Calculated properties

phonons alone in PBEsol, at 300 K predicts that LaRhN (P4_2/mmc) has an electron λ_mfp(300 K) of 13.4 nm.
r2SCAN gives Th2N2S (P-3m1) an electron effective mass m* of 0.73 m_0.
r2SCAN gives NaCeNi2P2 (P-3m1) a volume per atom of 17.6 Å^3/atom.
PBEsol, quasi-harmonic to first order predicts that Y2Au2Pb (P42/mnm) has an average αL (PBEsol, 300–1000 K) of 15.4 10⁻⁶/K, a direction-averaged linear CTE at 300 K from PBEsol of 15.1 10⁻⁶/K, a mode-averaged Grüneisen parameter at 300 K calculated with the PBEsol functional of 2.15 and an αV BT (300 K, PBEsol) of 3.81 MPa/K.
r2SCAN predicts that MgNi2Sb (Fm-3m) has a bulk resistivity at room temperature of 19.5 uOhm cm.
r2SCAN+rVV10 predicts that BaCuScTe3 (Cmcm) has a volume per atom of 29.0 Å^3/atom.
r2SCAN+rVV10 gives InHfCl4F (C2/m) a magnetic moment of 0.00 Bohr magnetons per atom.
r2SCAN gives AcScO3 (Pnma) a volume per atom of 13.9 Å^3/atom.
r2SCAN predicts that PaO(IO4) (P2_1) has a heat of formation of -2.03 eV/atom.
PBEsol predicts that Ti2SiAs3 (P-4m2) has a resistivity of a square wire of width 8 nm at 300 K of 42.3 uOhm cm.
HSE06+D3 gives TlAgS (Pnma) a magnetic moment of 0.00 Bohr magnetons per atom.
r2SCAN gives LaThP2 (R-3m) a 300 K resistivity of 8-nm-wide square nanowires calculated with the r²SCAN functional of 40.9 uOhm cm.
optB86b-vdW predicts that WI2F6 (Cmmm) has a magnetic moment of 0.00 Bohr magnetons per atom.
HSE06 gives LiSr2NTe (P4/mmm) a magnetic moment of 0.00 Bohr magnetons per atom.
r2SCAN predicts that OsReO6 (Fm-3m) has a heat of formation of -1.43 eV/atom.
r2SCAN+D4 predicts that ZrNbO2Cl4 (P-1) has a volume per atom of 21.4 Å^3/atom.
PBEsol gives ReBe2 (Fd-3m) a volume per atom of 9.7 Å^3/atom.
r2SCAN predicts that CsAg2Bi (R-3m) has a D_calc of 6.44 g/cm^3, a formation energy ΔEcp relative to the most competing phases of 135 meV/atom, a cohesive energy (E_coh) of 2.31 eV/atom and an electronic density of states at the Fermi level N(EF) of 0.19 per eV per atom.
HSE06 gives zircon ThGeO4 a heat of formation of -2.90 eV/atom.
phonons at Γ and the response to a field (r2SCAN+rVV10) gives CaHI (P4/nmm) a static permittivity entered in the AMSET transport calculation of 7.9 and an effective energy of the polar optical phonons of 32 meV.
r2SCAN+rVV10 predicts that Sr2Ga2I (P6_3/mmc) has a volume per atom of 30.2 Å^3/atom.
r2SCAN gives SnGeI4 (P21) (temperature: 300, doping: 20) a complexity factor Nv*K* at a hole doping level of 10²⁰ cm⁻³ and T = 300 K of 5.2, a maximum p-type power factor at 300 K (τ = 10 fs) of 14.7 μW/(cm K²), a best-axis power factor S²σ at optimal hole doping at 300 K for a relaxation time of 10 fs of 36.7 μW/(cm K²) and a ratio of the maximum p-type power factor along the best axis to the worst-axis power factor at the same carrier concentration and 300 K of 11.6.
r2SCAN predicts that CsAg2PS4 (C2) has a r2SCAN high-frequency relative permittivity of 5.01.
HSE06 gives LiBa2TcO6 (Fm-3m) a theoretical band gap Eg of 2.25 eV.